- Pd lattice diffusion in face-centred cubic Cu: r²SCAN (remark: this method missed its lab check) migration barrier of the Pd_Cu–V_Cu complex 0.95 eV